Calculated properties

potassium indium telluride KInTe [Cmcm, #63] by optB88-vdW (remark: doubtful: it includes the strain energy of another functional's geometry) → energy of formation -0.73 eV per atom
Ag₂TcFCl₅ [I4mm, #107] by PBEsol → energy of formation -0.66 eV per atom
A-type Y2O3 [P-3m1], -3.6% uniaxial strain along [1-100] by HSE06 → mean electron mass 0.77 electron masses
manganese aluminum [Pm3̄m, #221] by PBEsol+SOC → net moment 1.06 μB per atom
ScPt5P [P4/mmm] by r²SCAN → density of states within about 0.2 eV of the Fermi level 0.194 states/eV per atom, shear modulus (Hill average) 79.49 GPa, Young's modulus (Hill average) 213.4 GPa, elastic constant C11 320.6 GPa, elastic constant C12 209.1 GPa, elastic constant C13 149.7 GPa
hafnium titanium vanadium telluride HfTiVTe₆ [P3m1, #156], biaxially strained by +0.8% in the (0001) plane by r2SCAN+D3(BJ) → lattice constant a 3.857 Å, lattice constant c 19.46 Å, density 6.904 g/cm³, mean distance to the nearest neighbour 2.790 Å, shortest distance from Te to its first shell of neighbours 2.735 Å, longest distance from Te to its first shell of neighbours 2.858 Å
Hf2IrSi2 [P4/mbm] by r²SCAN → lattice constant a 6.224 Å, lattice constant c 4.159 Å, density 12.48 g/cm³, mean distance to the nearest neighbour 2.515 Å, shortest distance from Hf to its first shell of neighbours 2.705 Å, longest distance from Hf to its first shell of neighbours 3.272 Å
Al₂SiO₅ [Cmcm, #63] by HISS → mean electron mass 0.44 electron masses